DFT results

At the r²SCAN with HSE06 band edges level, a gallium substitutional on titanium in Al4TiO8 (C2/m) (in the growth that favours it most) (remark: further charges may be stable) shows a defect formation enthalpy with the Fermi energy at midgap of 0.81 eV.
According to HSE06, the (011) surface of Gd3(BO3)S3 (P-1) (ending in S over O, from the bulk band edges) has an ionization potential (IP) of 6.09 eV.
At the HSE06 level, a hydrogen interstitial adjacent to a gallium substitutional on aluminum in α-Al2O3 (R-3c) (remark: Ga_Al–H_i(-3) has rearranged away from the named sites; some electrons of Ga_Al–H_i(-3) may be the host's own) shows a μ_spin(q = -3) of 0 μB.
According to HSE06, F on O's site in SrSnTeO6 (P312) has a donor level (0/+1) above E_v of 3.47 eV, a donor level (0/+1) below E_c of 1.13 eV, an acceptor level (−1/0) above E_v of 3.53 eV and an acceptor level (−1/0) below E_c of 1.06 eV.
At the r²SCAN+rVV10 level, Ba2YbInSe5(010) (Cmc2_1) (Se-terminated, with InSe beneath) shows a workfunction of 5.62 eV.
At the r²SCAN with HSE06 band edges level, Sr on Dy's site in Sr2DyNbO6 (P21/c) (remark: 4f levels left out) shows an acceptor level (−1/0) above E_v of 1.01 eV and an acceptor level (−1/0) below E_c of 3.86 eV.
At the r²SCAN with HSE06 band edges level, an antimony substitutional on tin in TiSn7O16 (Immm) (site 4j at 0.5 0 0.38) (remark: further charges may be stable) shows an emission linewidth at 300 K for hole capture by the 0 charge state of 0.57 eV.
According to r2SCAN, the (010) surface of ScMn2 (Cmcm) (ending in Mn over 2 Sc) has a site-projected magnetic moment of the outermost Mn atoms of 4.04 μB.
At the HSE06 level, an indium substitutional on zinc in La3ZnAlS7 (P6_3) shows a donor level (0/+1) above E_v of 2.30 eV, a donor level (0/+1) below E_c of 1.01 eV, an acceptor level (−1/0) above E_v of 2.34 eV and an acceptor level (−1/0) below E_c of 0.97 eV.
According to r2SCAN, the (10-10) surface of SmAuGe (P63mc) (ending in half a plane of Sm over AuGe) has a shift of the outer Sm atoms toward the vacuum, relative to the slab midplane of -0.37 Å.
At the r2SCAN level, Mg2Sn3O8(11-20) (P6_3mc) (O-terminated, with a half layer of Sn2O2 and Mg2SnO4 beneath) shows a calculated band gap energy at the crystal face of 2.34 eV.
According to r2SCAN, MgGe2O5(100) (P-1) (O-terminated, with Mg beneath) has a surface formation energy of 1.05 J/m².